Computed values

K11LiMn4O16 (No. 121) by r²SCAN+U -> gap slope with pressure -2.2 meV/GPa, computed gap slope with log volume 0.09 eV, computed least direct gap slope with log volume 0.03 eV, log moment slope with log volume 0.10, hydrostatic bulk modulus 41.0 GPa
BiCa2OSbSr2 (No. 107) by r²SCAN+rVV10 -> gap slope with pressure -38.1 meV/GPa, computed gap slope with log volume 1.86 eV, computed least direct gap slope with log volume 1.89 eV, hydrostatic bulk modulus 48.7 GPa
CaMoO3 (No. 15) by r²SCAN+U -> gap slope with pressure -10.7 meV/GPa, computed gap slope with log volume 1.85 eV, computed least direct gap slope with log volume 1.77 eV, log moment slope with log volume 0.37, hydrostatic bulk modulus 172 GPa
F3OOs (No. 19) by r2SCAN -> gap slope with pressure -17.1 meV/GPa, computed gap slope with log volume 0.75 eV, computed least direct gap slope with log volume 1.23 eV, log moment slope with log volume 0.78, hydrostatic bulk modulus 44.0 GPa
IrO6PdSr2 (No. 12) by r2SCAN -> gap slope with pressure -4.4 meV/GPa, computed gap slope with log volume 0.52 eV, computed least direct gap slope with log volume 0.84 eV, log moment slope with log volume 0.25, hydrostatic bulk modulus 118 GPa
BrClEu (No. 62) by r²SCAN+rVV10 -> gap slope with pressure -71.2 meV/GPa, computed gap slope with log volume 3.07 eV, computed least direct gap slope with log volume 3.03 eV, log moment slope with log volume 0.00, hydrostatic bulk modulus 43.1 GPa
Bi6PbTe10 (No. 166) by r²SCAN+rVV10 -> gap slope with pressure -111 meV/GPa, computed gap slope with log volume 3.26 eV, computed least direct gap slope with log volume 3.26 eV, hydrostatic bulk modulus 29.3 GPa
MoO5Sr2 (No. 12) by r2SCAN -> gap slope with pressure -161 meV/GPa, computed gap slope with log volume 4.84 eV, computed least direct gap slope with log volume 4.84 eV, hydrostatic bulk modulus 30.0 GPa
Al2GaO12P3 (No. 5) by r2SCAN -> gap slope with pressure 76.8 meV/GPa, computed gap slope with log volume -2.77 eV, computed least direct gap slope with log volume -2.98 eV, hydrostatic bulk modulus 36.0 GPa
CrF6Sc (No. 225) by r²SCAN+U -> gap slope with pressure 22.1 meV/GPa, computed gap slope with log volume -2.42 eV, computed least direct gap slope with log volume -2.56 eV, log moment slope with log volume 0.07, hydrostatic bulk modulus 109 GPa
MgMnO6Sc2 (No. 148) by r²SCAN+U -> gap slope with pressure 35.9 meV/GPa, computed gap slope with log volume -5.03 eV, computed least direct gap slope with log volume -4.69 eV, log moment slope with log volume 0.39, hydrostatic bulk modulus 140 GPa
Br6K5Tl (No. 12) by r²SCAN+rVV10 -> gap slope with pressure 5.9 meV/GPa, computed gap slope with log volume -0.11 eV, computed least direct gap slope with log volume -0.11 eV, hydrostatic bulk modulus 18.4 GPa
Al7N8Sc (No. 8) by r2SCAN -> gap slope with pressure 38.4 meV/GPa, computed gap slope with log volume -7.60 eV, hydrostatic bulk modulus 198 GPa
InNb3O24P6 (No. 146) by r2SCAN -> gap slope with pressure 43.0 meV/GPa, computed gap slope with log volume -2.46 eV, computed least direct gap slope with log volume -2.60 eV, hydrostatic bulk modulus 57.4 GPa
BaGeO6Te (No. 188) by r2SCAN -> gap slope with pressure 49.5 meV/GPa, computed gap slope with log volume -4.92 eV, computed least direct gap slope with log volume -6.00 eV, hydrostatic bulk modulus 99.3 GPa
Ba2ClP7 (No. 11) by r²SCAN+rVV10 -> gap slope with pressure -111 meV/GPa, computed gap slope with log volume 3.74 eV, computed least direct gap slope with log volume 3.39 eV, hydrostatic bulk modulus 33.8 GPa
La2O8RhRu (No. 2) by r2SCAN -> gap slope with pressure -22.6 meV/GPa, computed gap slope with log volume 1.68 eV, computed least direct gap slope with log volume 1.85 eV, log moment slope with log volume 0.84, hydrostatic bulk modulus 74.4 GPa
FeO3Tl (No. 62) by r²SCAN+U -> gap slope with pressure 8.9 meV/GPa, computed gap slope with log volume -1.61 eV, computed least direct gap slope with log volume -1.43 eV, log moment slope with log volume 0.09, hydrostatic bulk modulus 180 GPa
Ag2SiSe3 (Cmc21) by r²SCAN+rVV10 -> gap slope with pressure 3.3 meV/GPa, computed gap slope with log volume -0.14 eV, computed least direct gap slope with log volume -1.93 eV, hydrostatic bulk modulus 43.6 GPa
F7MnRb3 (No. 127) by r²SCAN+U -> gap slope with pressure 5.0 meV/GPa, computed gap slope with log volume -0.15 eV, computed least direct gap slope with log volume -0.26 eV, log moment slope with log volume 0.04, hydrostatic bulk modulus 30.1 GPa
SmMn(SeO3)2Cl (P-1) by r²SCAN+U (remark: 4f levels left out; 4f moments left out) -> gap slope with pressure -15.2 meV/GPa, computed gap slope with log volume 0.72 eV, computed least direct gap slope with log volume 0.48 eV, log moment slope with log volume 0.00, hydrostatic bulk modulus 47.5 GPa
In2NiSe4 (No. 1) by r²SCAN+rVV10 -> gap slope with pressure -41.9 meV/GPa, computed gap slope with log volume 1.61 eV, computed least direct gap slope with log volume 1.06 eV, log moment slope with log volume 0.23, hydrostatic bulk modulus 38.4 GPa
Cu2InAlSe2S2 (P1) by r2SCAN -> gap slope with pressure 54.3 meV/GPa, computed gap slope with log volume -3.95 eV, computed least direct gap slope with log volume -3.95 eV, hydrostatic bulk modulus 72.7 GPa
O6SeSr3 (No. 14) by r2SCAN -> gap slope with pressure 48.4 meV/GPa, computed gap slope with log volume -5.76 eV, computed least direct gap slope with log volume -5.53 eV, hydrostatic bulk modulus 119 GPa
Ba2S3Sr (No. 71) by r²SCAN+rVV10 -> gap slope with pressure -35.0 meV/GPa, computed gap slope with log volume 1.70 eV, computed least direct gap slope with log volume 2.33 eV, hydrostatic bulk modulus 48.5 GPa
CuInP2Sr (No. 12) by r2SCAN -> gap slope with pressure -38.2 meV/GPa, computed gap slope with log volume 1.58 eV, hydrostatic bulk modulus 41.4 GPa
Ge2O6SrZn (No. 15) by r2SCAN -> gap slope with pressure 23.6 meV/GPa, computed gap slope with log volume -1.49 eV, hydrostatic bulk modulus 63.4 GPa
AgInTe2 (I-42d) by r²SCAN+rVV10 -> gap slope with pressure 52.8 meV/GPa, computed gap slope with log volume -2.36 eV, computed least direct gap slope with log volume -2.36 eV, hydrostatic bulk modulus 44.7 GPa; vs experiment: bulk modulus 29.6 GPa (chalcopyrite)
C2H8AgClN2O4 (No. 14) by r²SCAN+rVV10 -> gap slope with pressure -18.0 meV/GPa, computed gap slope with log volume 0.40 eV, computed least direct gap slope with log volume 0.05 eV, hydrostatic bulk modulus 22.1 GPa
As2Cl9Cs3 (No. 164) by r²SCAN+rVV10 -> gap slope with pressure -125 meV/GPa, computed gap slope with log volume 2.17 eV, computed least direct gap slope with log volume 2.17 eV, hydrostatic bulk modulus 17.3 GPa
AgO5PZr (No. 15) by r2SCAN -> gap slope with pressure -8.3 meV/GPa, computed gap slope with log volume 0.68 eV, computed least direct gap slope with log volume 0.77 eV, hydrostatic bulk modulus 82.0 GPa
WOF3 (P212121) by r²SCAN+U -> gap slope with pressure -64.8 meV/GPa, computed gap slope with log volume 2.19 eV, computed least direct gap slope with log volume 2.19 eV, log moment slope with log volume -0.06, hydrostatic bulk modulus 33.8 GPa